Simulation summary

Within PBEsol on HSE06 geometries, P on C's site next to interstitial O in 4H-SiC (P63mc) (4H polytype, charge 0, spin 1/2, on the quasi-cubic site of C, about C1 symmetry, nucleus: C with 4 Si at 1.84 to 1.89 Å, 1.87 Å from the atom with the most spin) (remark: this charge is never the stable one; probably depends on the cell's size; sensitive to the k-mesh; rough, as it's sensitive to the k-mesh) is found to have an isotropic ¹³C hyperfine coupling a of 49.3 MHz and an axial ¹³C hyperfine coupling b (A∥ = a + 2b) of 0.64 MHz. Within r2SCAN on HSE06 geometries, a nearest-neighbor V(C)–N(C) pair in cubic diamond (C) (charge 0, spin 1/2, about Cs symmetry, nucleus: C with 3 C at 1.49 to 1.51 Å, 2.68 Å from the atom with the most spin) (remark: may be spin-contaminated; in a test radical the isotropic part was over 25% off the all-electron value) is found to have an isotropic ¹³C hyperfine coupling a of -214 MHz and an axial ¹³C hyperfine coupling b (A∥ = a + 2b) of -55.6 MHz.